Q: What does DFT-r2SCAN give for Ga₂Ba₃Ge₄ (I4₁/amd)?
A: The energy of formation is -0.6 eV/atom.

Q: What does r2SCAN+U give for TiCuGd₂O₆ (Pmc2₁)?
A: The bulk modulus is 135 GPa.

Q: What does r2SCAN+rVV10 give for the (110) facet of beryllium monosulfide (P4₂/mnm)?
A: The surface energy is 0.7 J/m2.

Task: estimate the G0W0 from r2SCAN result for Sn₂LiKTe₃ (P6₃mc).
Answer: calculated excess of the least direct gap over the band gap by G0W0, before the exciton 0.03 eV

Q: What does DFT-r2SCAN give for Zn₂CsSiAs₃ (P4₂/mmc)?
A: The bulk modulus is 52 GPa.

Q: What does r2SCAN+rVV10 give for HgTe₆ (C2/c)?
A: The net moment is 0.0 μB/atom.

Task: estimate the AMSET without the carriers' screening of phonons (r2SCAN's bands fitted to HSE06's, with spin-orbit coupling) result for K2InAlSn4 (Cc) (temperature: 900, bands: hse06, carriers: electrons, doping: 19).
Answer: share of polar phonons in the pure crystal's scattering of electrons at 900 K 87 %, rate at which polar phonons scatter electrons in the pure crystal at 900 K 42.9 per ps, conductivity with 10¹⁹ electrons per cm³ at 900 K by AMSET 85 S/cm and Seebeck coefficient with 10¹⁹ electrons per cm³ at 900 K by AMSET -433 μV/K

Task: estimate the r2SCAN+U result for CrMgP₂O₇ (P1̄) (remark: the magnetic order is undecided).
Answer: net moment 0.4 μB/atom

Task: estimate the r2SCAN+rVV10 result for GaAl2P3 (R3m).
Answer: net moment 0.0 μB/atom

Task: estimate the DFT-HSE06 result for Al₃Mg₃N₅ (R3m).
Answer: volume 11 Å³/atom

Q: What does DFT-r2SCAN give for Ni₅Fe₇ (Cmmm)?
A: The density is 8.29 g/cm³, the energy above competing phases is 55 meV/atom, the cohesive energy is 4.70 eV/atom and the states at Fermi level is 0.69 per eV per atom.

Task: estimate the DFT-HSE06 result for SnSr₁₀CsSb₉ (Iba2).
Answer: calculated least direct gap 0.92 eV

Q: What does DFT-r2SCAN give for the (110) facet of B2 AgMg?
A: The surface energy is 0.9 J/m2.

Task: estimate the r2SCAN+rVV10 result for AuSbTe (C2/c).
Answer: energy of formation -0.1 eV/atom

Task: estimate the r2SCAN+rVV10 result for HfNbONS2 (P21).
Answer: shear modulus 67 GPa and Young's modulus 176 GPa

Task: estimate the r2SCAN+U+rVV10 result for CuCON₂BF₄ (Cm).
Answer: calculated band gap 4.3 eV

Q: What does DFT-r2SCAN give for Al₂ZnSiN₄ (Pmn2₁)?
A: The shear modulus is 130 GPa and the Young's modulus is 323 GPa.

Q: What does r2SCAN+rVV10 give for LiGe₃As₃ (C2/m)?
A: The bulk modulus is 28 GPa.

Q: What does DFT-r2SCAN give for the (11-23) surface of Ir3B2 (R-3c)?
A: The surface energy is 1.9 J/m2.

Task: estimate the DFT-r2SCAN result for the (100) facet of Sn₅TeS₄ (Pnma).
Answer: ionization energy 4.8 eV

Q: What does DFT-r2SCAN give for RbAu2In3 (P-3m1)?
A: The net moment is 0.0 μB/atom.

Q: What does r2SCAN+rVV10 give for NaZn₂HP₂O₈ (P1̄)?
A: The net moment is 0.0 μB/atom.

Q: What does PBE0 give for TaZrLaO₆ (P312)?
A: The net moment is 0.0 μB/atom.

Task: estimate the Boltzmann transport in two models of scattering (r2SCAN's bands fitted to HSE06's, with spin-orbit coupling) result for BiGeTe3 (R-3) (temperature: 900, bands: hse06, doping: 20).
Answer: two-signed Seebeck coefficient at 900 K 0.0 μV/K

Task: estimate the r2SCAN, with independent particles result for discandium carbide (P3̄m1).
Answer: film's extinction coefficient k at 248 nm 1.84 and film's refractive index n at 248 nm 1.78

Q: What does G0W0 from r2SCAN (with r2SCAN's spin-orbit coupling added) give for Ca₂OBr₂ (P2₁/m)?
A: The calculated least direct gap by G0W0 with spin-orbit coupling is 6.25 eV and the calculated excess of the least direct gap over the band gap by G0W0 with spin-orbit coupling is 0.00 eV.

Task: estimate the DFT-r2SCAN result for the (110) facet of BC₂P (Pna2₁).
Answer: surface energy 2.4 J/m2

Task: estimate the r2SCAN+rVV10 result for AuBiTe (C2/c).
Answer: density 10.35 g/cm³, energy above competing phases 30 meV/atom and cohesive energy 3.04 eV/atom

Task: estimate the DFT-r2SCAN result for Sc3Hf2TaB12 (P6/mmm).
Answer: bulk modulus 233 GPa

As measured, FeAsO4 (monoclinic, P21/c) has a density of 4.32 g/cm³ (single crystal, specific gravity).
Task: estimate the r2SCAN+U result for iron(III) arsenate (Pbcn).
Answer: density 5.45 g/cm³ and energy above competing phases -32 meV/atom

Task: estimate the r2SCAN0 result for Na4Hf3O7(O2) (P212121).
Answer: net moment 0.0 μB/atom

In the lab, NaSH (II, R-3m) shows a formation enthalpy of -56.5 kcal/mol.
Q: What does vdW-DF-cx give for sodium sulfhydrate (P4/nmm)?
A: The energy of formation is -0.7 eV/atom.